Computed values

Compound; Symmetry; Theory; zz component of the Al electric-field-gradient tensor in its principal axis system [×10²¹ V/m²]; Quadrupole asymmetry parameter for aluminum; Magnitude of C_Q(Al) [MHz]; Highest Al NQR frequency [MHz]; zz component of the Ge electric-field-gradient tensor in its principal axis system [×10²¹ V/m²]; Quadrupole asymmetry parameter for germanium
Pd4AlGe; Pmc21; DFT (r2SCAN); 1.34; 0.56; 4.75; 1.35; 5.92; 0.09